DFT results

Calculations on the (101) surface plane of Mg2HgCdS4 in P-42m, No. 111 with r2SCAN meta-GGA yield a surface energy of 0.5 J/m2.

With r2SCAN meta-GGA, we obtain for the (10-11) surface plane of AlGe2Si2As in P3m1, No. 156 (remark: may be polar) a surface energy of 1.2 J/m2.